First-principles data

r2SCAN run on LaRhIn2 (No. 63) finished: mass per unit volume = 8.43 g/cm^3, E_compound − E_competing phases = -47 meV atom⁻¹, cohesive energy = 4.31 eV atom⁻¹, density of states at the Fermi level = 0.40 per eV per atom
r2SCAN run on LaMo3B3(111) slab (No. 223) (remark: perhaps lowered by a distortion) finished: surface formation energy = 1.45 J m⁻²
r2SCAN run on CdSb2O6 (No. 162) finished: average volume per atom = 12.8 Å³/atom
r2SCAN run on CaPd6Sn (No. 123) finished: formation enthalpy = -0.50 eV atom⁻¹
r2SCAN+rVV10 run on KLiS (No. 129) finished: formation enthalpy = -1.44 eV atom⁻¹
r2SCAN run on CdTe: CdTe with 1 As and 3 Se added, and 3 Te removed, in charge state +1, structure 92964d finished: energy difference ΔE with respect to the starting configuration = -0.06 eV
r2SCAN run on LiIO2Cl2 (No. 63) finished: total magnetic moment per atom = 0.00 μB per atom
r2SCAN run on Ca3WO6 (P21/c) finished: total magnetic moment per atom = 0.00 μB per atom
r2SCAN+rVV10 run on NaMgGeSe3 (No. 162) finished: total magnetic moment per atom = 0.00 μB per atom
r2SCAN run on LaBi3O4I4 (No. 38) (remark: or more) finished: hole effective mass in the heaviest direction = 50 m0
PBEsol run on SiC: 4H-SiC with 2 N and 1 Si added, structure e8b497 finished: energy difference ΔE with respect to the starting configuration = -4.52 eV
HSE (33% exact exchange) with charged-cell correction run on sodium-doped SnSe with a dopant concentration of 10^18.9 cm⁻³, grown at 400 °C and anion share 1 finished: acceptor ionisation energy = 0.00300 eV
r2SCAN+rVV10 run on Y2H3Se(001) slab (No. 129) finished: E_vac − E_F = 4.19 eV
PBEsol run on InP on −1.2%-strained GaIn3As3Sb (cation first) finished: absolute strain in the barrier layer = 2.35 %
r2SCAN run on TlAlF4 (No. 123) finished: mass per unit volume = 6.08 g/cm^3, E_compound − E_competing phases = 7 meV atom⁻¹, cohesive energy = 4.79 eV atom⁻¹ [observed: density = 6.09 g/cm³ (tetragonal)]
r2SCAN run on Cu2ZrS3 (No. 15) finished: mass per unit volume = 4.61 g/cm^3, E_compound − E_competing phases = 94 meV atom⁻¹, cohesive energy = 4.66 eV atom⁻¹